Simulation summary

According to PBEsol on r²SCAN+rVV10 geometries, a shorted capacitor of polar (Pca21) HfO2 (001) between Mo(110) electrodes (8 cation planes thick, bcc Mo strained to fit the film, abrupt single-domain model, polarization counted from cubic fluorite, with 1/2 O added for each outermost cation at its top interface, polarized toward the top interface) (remark: the same calculation in HSE06 missed its lab check) has an n-type SBH (polarization away from the interface) of 1.57 eV, an n-type Schottky barrier with polarisation pointing towards the interface of 1.43 eV, a hole barrier height for polarization directed away from the interface of 2.80 eV and an E_F − E_V at the interface that the polarisation points towards of 2.93 eV.

According to RPBE on r²SCAN+rVV10 geometries, a shorted capacitor of tetragonal (P42/nmc) HfO2 (100) between O-ended RuO2(100) electrodes (8 cation planes thick, clamped to the polar phase's lattice, pseudocubic indices, fourfold axis in the plane along the polar phase's long axis, rutile RuO2 strained to fit the film, abrupt single-domain model) (remark: the same calculation in HSE06 missed its lab check; the film's middle turned polar; an electrode reconstructed) has an electron injection barrier (average of top and bottom contacts) of 2.85 eV and a hole barrier height averaged over both interfaces of 1.73 eV.

At the RPBE on r²SCAN+rVV10 geometries level, a shorted metal-ferroelectric-metal structure of Pca2_1 ZrO₂(001) with V(110) as top and bottom electrodes (8-cation-layer film, bcc-V strained to the film lattice, abrupt monodomain model, polarization referenced to the cubic fluorite phase) (remark: the same calculation in HSE06 missed its lab check; a band edge is near the Fermi level in r2SCAN+rVV10, so carriers may spill into the film; electrons in the film probably pin an interface's barrier) shows an n-type Schottky barrier with polarisation pointing towards the interface of 0.24 eV.

At the TASK on r²SCAN+rVV10 geometries level, a shorted metal-ferroelectric-metal structure of Pca2_1 Hf₀.₅Zr₀.₅O₂(001) with Mo(110) as top and bottom electrodes (8 cation planes thick, ordered alloy, bcc Mo strained to fit the film, abrupt single-domain model, polarization counted from cubic fluorite, with Hf in place of all the outermost cations at its top interface, polarized toward the top interface) (remark: the same calculation in HSE06 missed its lab check) shows an n-type SBH (polarization away from the interface) of 1.87 eV, an n-type Schottky barrier with polarisation pointing towards the interface of 1.83 eV, a hole barrier height for polarization directed away from the interface of 3.46 eV and an E_F − E_V at the interface that the polarisation points towards of 3.50 eV.

According to PBEsol with a finer k-mesh on r²SCAN+rVV10 geometries, a shorted metal-ferroelectric-metal structure of Pca2_1 Hf₀.₅Zr₀.₅O₂(001) with W(110) as top and bottom electrodes (film 8 cation planes thick, ordered alloying, bcc W at the film's in-plane lattice constant, sharp monodomain, cubic fluorite reference for P, Ta monolayer substituting the top electrode's film-side first plane, polarization pointing from the bottom interface toward the top) (remark: the same calculation in HSE06 missed its lab check) has an n-type SBH (polarization away from the interface) of 1.28 eV, an n-type Schottky barrier with polarisation pointing towards the interface of 1.21 eV, a hole barrier height for polarization directed away from the interface of 2.76 eV and an E_F − E_V at the interface that the polarisation points towards of 2.83 eV.

At the PBEsol on r²SCAN+rVV10 geometries level, a shorted capacitor of tetragonal (P4mm) BaTiO₃ (001) on SrO-ended SrRuO₃(001) and under SrO-ended SrMoO₃(001) (17 cation planes thick, ending in TiO2, cubic perovskite SrRuO3 and cubic perovskite SrMoO3 strained to fit the film, abrupt single-domain model, polarized away from the top interface, reached by spontaneous reversal from the opposite polarity) (remark: the same calculation in HSE06 missed its lab check; sensitive to the k-mesh; sensitive to spin; a band edge is near the Fermi level in r2SCAN+rVV10, so carriers may spill into the film) shows an n-type SBH (polarization away from the interface) of 0.26 eV, an n-type Schottky barrier with polarisation pointing towards the interface of 0.02 eV, a hole barrier height for polarization directed away from the interface of 1.56 eV and an E_F − E_V at the interface that the polarisation points towards of 1.80 eV.